Simulation summary

amorphous SiO2 with 4.1 OH groups/nm², C atom (in C6H16HfN2; bonded to 3 H and N; one of 2 alike) of the adsorbed product of the step O-H* + O-Hf(NEtMe)3* → (O)2Hf(NEtMe)2* + HNEtMe (earlier: Hf(NEtMe)4 binds at O-H and loses NEtMe as HNEtMe), adsorption density 0.69 nm⁻² by r2SCAN+rVV10 (remark: one small patch, and a learned potential made the glass; the surface is metastable, as it has a lower form; the product may have lower forms) => shortest bond length C-H 1.09 Å, longest bond length C-H 1.10 Å, bond length C-N 1.46 Å, height above the adsorbate-free surface's top heavy atom -0.3 Å